DFT results

formula & space group & system & method & remark & E$_{vac}$ − E$_{F}$ [eV] \\
\hline
WPt$_{2}$Ni$_{2}$ & C2/m & (001) surface plane, 8.6-Å-thick slab & HSE06 hybrid DFT & - & 4.86 \\
NbRh & P2/m & (001) surface, 4.5 Å film & DFT (PBEsol) & - & 4.66 \\
Ag$_{3}$Sn & I4/mmm & (100) surface plane, 4.2-Å-thick slab & MS0 & doubtful: the k-mesh, or the interpolation on it, may be too coarse & 4.25 \\
ZrMo$_{2}$Se$_{4}$Te$_{2}$ & - & V$_{\mathrm{Mo}}^{×}$ defect (next to 5 Se and 1 Te) in a sheet, 27-atom host supercell & HSE06 hybrid DFT & doubtful & 5.08 \\
BaPt$_{2}$Sb$_{2}$ & C2/m & (110) surface plane, 9.5-Å-thick slab & DFT (PBEsol) & - & 3.85 \\
Ti$_{2}$AlO$_{5}$ & Cmcm & (001) surface plane, 14.5-Å-thick slab & DFT (PBEsol) & - & 3.05 \\
YbCu2Si2 & - & (100) film, about 8 Å thick & DFT (PBEsol) & - & 4.16 \\
Y$_{5}$CuIn$_{4}$ & P4/mmm & (110) surface plane, 9.9-Å-thick slab & vdW-DF2 & - & 3.75 \\
NiAl$_{2}$ & C2/m & (100) surface plane, 12.8-Å-thick slab & DFT-LDA & - & 4.49 \\
NbCo3 & Pmmn & (100) surface, 8.2 Å film & r2SCAN meta-GGA & - & 4.63 \\
MnAl$_{2}$ & Fddd & (010) surface plane, 9.8-Å-thick slab & DFT-LDA & - & 4.93 \\
Co$_{3}$Ga & - & (100)-cut slab, ~7 Å thick, outermost Ga replaced by Sn & r2SCAN meta-GGA & doubtful & 4.38 \\